DFT results

With PET-OMat-S (machine-learned potential), we obtain for Y4InN5 (Immm) a formation energy of -1.37 eV per atom.